Q: What does at 0 K, r²SCAN give for Tm₆Ba₄O₁₃ (space group Iba2)?
A: The maximum clamped Pockels coefficient r^S is 3.75 pm/V, the largest clamped electro-optic figure of merit n³r/ε with ε along the field is 1.43 pm/V and the maximum clamped electro-optic figure of merit n³r is 27.8 pm/V.

Q: What does at 0 K, r²SCAN give for BePr₂CaO₅ (space group Pna2₁)?
A: The maximum clamped Pockels coefficient r^S is 1.51 pm/V, the largest clamped electro-optic figure of merit n³r/ε with ε along the field is 0.68 pm/V and the maximum clamped electro-optic figure of merit n³r is 13.85 pm/V.

Task: estimate the at 0 K, r²SCAN result for TmGaO3 (space group P63cm).
Answer: maximum clamped Pockels coefficient r^S 0.69 pm/V, largest clamped electro-optic figure of merit n³r/ε with ε along the field 0.46 pm/V and maximum clamped electro-optic figure of merit n³r 5.3 pm/V

Task: estimate the at 0 K, r²SCAN result for gallium(III) telluride (Ga₂Te₃) (space group Cc).
Answer: maximum clamped Pockels coefficient r^S 14.72 pm/V, n³r^S/ε in the optimum orientation (ε ∥ applied field) 32.343 pm/V and maximum clamped electro-optic figure of merit n³r 475.1 pm/V

Q: What does at 0 K, r²SCAN+rVV10 give for ZnMg₃Te₄ (space group P-43m)?
A: The maximum clamped Pockels coefficient r^S is 2.16 pm/V, the maximum clamped electro-optic figure of merit n³r is 28.4 pm/V and the n³r^S/ε in the optimum orientation (ε ∥ applied field) is 3.56 pm/V.

Q: What does at 0 K, r²SCAN give for ZnCd₃S₄ (space group P-43m)?
A: The maximum clamped Pockels coefficient r^S is 3.42 pm/V, the n³r^S/ε in the optimum orientation (ε ∥ applied field) is 4.88 pm/V and the maximum clamped electro-optic figure of merit n³r is 44.2 pm/V.

Task: estimate the at 0 K, r²SCAN result for K₃Ta₃O₁₂B₂ (space group P-62m).
Answer: maximum clamped Pockels coefficient r^S 0.87 pm/V, largest clamped electro-optic figure of merit n³r/ε with ε along the field 0.32 pm/V and maximum clamped electro-optic figure of merit n³r 6.4 pm/V

Task: estimate the at 0 K, r²SCAN result for HgMg₃Te₄ (space group I-42m).
Answer: maximum clamped Pockels coefficient r^S 7.23 pm/V, maximum clamped electro-optic figure of merit n³r 110.8 pm/V and largest clamped electro-optic figure of merit n³r/ε with ε along the field 11.17 pm/V

Task: estimate the at 0 K, the Pockels tensor result for SnV4O12 (space group C2/c).
Answer: maximum clamped Pockels coefficient r^S 0.00 pm/V, maximum clamped electro-optic figure of merit n³r 0.0 pm/V and largest clamped electro-optic figure of merit n³r/ε with ε along the field 0.00 pm/V

Q: What does at 0 K, r²SCAN+rVV10 give for NaY(SeO3)2 (space group Pna21)?
A: The maximum clamped Pockels coefficient r^S is 0.70 pm/V, the maximum clamped electro-optic figure of merit n³r is 4.2 pm/V and the n³r^S/ε in the optimum orientation (ε ∥ applied field) is 0.428 pm/V.

Task: estimate the at 0 K, the Pockels tensor result for Sb₈Se₃S₉ (space group P-1).
Answer: maximum clamped Pockels coefficient r^S 0.00 pm/V, n³r^S/ε in the optimum orientation (ε ∥ applied field) 0.00 pm/V and maximum clamped electro-optic figure of merit n³r 0.00 pm/V

Task: estimate the at 0 K, r²SCAN+rVV10 result for lithium aluminum telluride (LiAlTe₂) (space group I-42d).
Answer: maximum clamped Pockels coefficient r^S 2.50 pm/V, maximum clamped electro-optic figure of merit n³r 33.1 pm/V and n³r^S/ε in the optimum orientation (ε ∥ applied field) 4.35 pm/V

Q: What does at 0 K, r²SCAN give for lithium strontium orthosilicate (Li₂SrSiO₄) (space group I-42m)?
A: The maximum clamped Pockels coefficient r^S is 0.21 pm/V, the maximum clamped electro-optic figure of merit n³r is 1.0 pm/V and the largest clamped electro-optic figure of merit n³r/ε with ε along the field is 0.11 pm/V.

Task: estimate the at 0 K, r²SCAN result for chalcopyrite zinc tin phosphide (space group I-42d).
Answer: maximum clamped Pockels coefficient r^S 2.89 pm/V, n³r^S/ε in the optimum orientation (ε ∥ applied field) 7.73 pm/V and maximum clamped electro-optic figure of merit n³r 98.7 pm/V

Q: What does at 0 K, r²SCAN+rVV10 give for ZnTe (space group F-43m)?
A: The maximum clamped Pockels coefficient r^S is 4.15 pm/V, the maximum clamped electro-optic figure of merit n³r is 90.8 pm/V and the largest clamped electro-optic figure of merit n³r/ε with ε along the field is 8.82 pm/V.

Task: estimate the at 0 K, r²SCAN+rVV10 result for AlNdBa₂O₅ (space group P2₁).
Answer: maximum clamped Pockels coefficient r^S 4.75 pm/V, maximum clamped electro-optic figure of merit n³r 34.3 pm/V and n³r^S/ε in the optimum orientation (ε ∥ applied field) 1.20 pm/V

Q: What does at 0 K, r²SCAN give for Cd2ZnSe3 (space group Imm2)?
A: The maximum clamped Pockels coefficient r^S is 4.31 pm/V, the n³r^S/ε in the optimum orientation (ε ∥ applied field) is 7.23 pm/V and the maximum clamped electro-optic figure of merit n³r is 72.4 pm/V.

Q: What does at 0 K, r²SCAN give for defect chalcopyrite CdGa2Te4 (space group I-4)?
A: The maximum clamped Pockels coefficient r^S is 6.77 pm/V, the largest clamped electro-optic figure of merit n³r/ε with ε along the field is 14.83 pm/V and the maximum clamped electro-optic figure of merit n³r is 168.6 pm/V.

Task: estimate the at 0 K, r²SCAN+rVV10 result for CaSHBr (space group P6₃mc).
Answer: maximum clamped Pockels coefficient r^S 2.45 pm/V, maximum clamped electro-optic figure of merit n³r 12.6 pm/V and n³r^S/ε in the optimum orientation (ε ∥ applied field) 3.01 pm/V

Q: What does at 0 K, r²SCAN+rVV10 give for Zr2SeS5 (space group Pm)?
A: The maximum clamped Pockels coefficient r^S is 2.26 pm/V, the maximum clamped electro-optic figure of merit n³r is 43.3 pm/V and the n³r^S/ε in the optimum orientation (ε ∥ applied field) is 3.93 pm/V.

Q: What does at 0 K, r²SCAN give for magnesium germanium phosphide (MgGeP₂) (space group I-42d)?
A: The maximum clamped Pockels coefficient r^S is 3.54 pm/V, the n³r^S/ε in the optimum orientation (ε ∥ applied field) is 8.10 pm/V and the maximum clamped electro-optic figure of merit n³r is 85.8 pm/V.

Task: estimate the at 0 K, r²SCAN result for Si3As4 (space group P-43m).
Answer: maximum clamped Pockels coefficient r^S 4.32 pm/V, n³r^S/ε in the optimum orientation (ε ∥ applied field) 14.649 pm/V and maximum clamped electro-optic figure of merit n³r 212.0 pm/V

Task: estimate the at 0 K, r²SCAN+rVV10 result for PtCuSbS₃ (space group P2₁2₁2₁).
Answer: maximum clamped Pockels coefficient r^S 5.00 pm/V, maximum clamped electro-optic figure of merit n³r 359.4 pm/V and n³r^S/ε in the optimum orientation (ε ∥ applied field) 10.02 pm/V

Q: What does at 0 K, r²SCAN give for BeAl2SiN4 (space group Pc)?
A: The maximum clamped Pockels coefficient r^S is 1.78 pm/V, the largest clamped electro-optic figure of merit n³r/ε with ε along the field is 1.73 pm/V and the maximum clamped electro-optic figure of merit n³r is 16.1 pm/V.

Q: What does at 0 K, r²SCAN give for ZnMgS₂ (space group P-4m2)?
A: The maximum clamped Pockels coefficient r^S is 0.95 pm/V, the largest clamped electro-optic figure of merit n³r/ε with ε along the field is 1.28 pm/V and the maximum clamped electro-optic figure of merit n³r is 9.2 pm/V.

Q: What does at 0 K, r²SCAN+rVV10 give for Zn₄Te₃S (space group P-43m)?
A: The maximum clamped Pockels coefficient r^S is 3.30 pm/V, the maximum clamped electro-optic figure of merit n³r is 65.3 pm/V and the largest clamped electro-optic figure of merit n³r/ε with ε along the field is 6.41 pm/V.

Task: estimate the at 0 K, r²SCAN result for TiK₂Si₃O₉ (space group R3).
Answer: maximum clamped Pockels coefficient r^S 2.39 pm/V, largest clamped electro-optic figure of merit n³r/ε with ε along the field 1.23 pm/V and maximum clamped electro-optic figure of merit n³r 11.5 pm/V

Q: What does at 0 K, r²SCAN+rVV10 give for In4AsP3 (space group Amm2)?
A: The maximum clamped Pockels coefficient r^S is 3.09 pm/V, the maximum clamped electro-optic figure of merit n³r is 101.2 pm/V and the largest clamped electro-optic figure of merit n³r/ε with ε along the field is 7.70 pm/V.

Task: estimate the at 0 K, r²SCAN+rVV10 result for MgLi₂GeTe₄ (space group I-4).
Answer: maximum clamped Pockels coefficient r^S 7.23 pm/V, maximum clamped electro-optic figure of merit n³r 108.6 pm/V and n³r^S/ε in the optimum orientation (ε ∥ applied field) 13.21 pm/V

Q: What does at 0 K, r²SCAN give for CdMgSi₂P₄ (space group I-4)?
A: The maximum clamped Pockels coefficient r^S is 3.39 pm/V, the n³r^S/ε in the optimum orientation (ε ∥ applied field) is 7.81 pm/V and the maximum clamped electro-optic figure of merit n³r is 86.2 pm/V.

Task: estimate the at 0 K, r²SCAN result for Mg₃BaGeN₄ (space group Cm).
Answer: maximum clamped Pockels coefficient r^S 4.51 pm/V, n³r^S/ε in the optimum orientation (ε ∥ applied field) 3.66 pm/V and maximum clamped electro-optic figure of merit n³r 57.4 pm/V

Q: What does at 0 K, r²SCAN give for Zn₃CdTe₄ (space group P-43m)?
A: The maximum clamped Pockels coefficient r^S is 5.05 pm/V, the largest clamped electro-optic figure of merit n³r/ε with ε along the field is 10.30 pm/V and the maximum clamped electro-optic figure of merit n³r is 110.2 pm/V.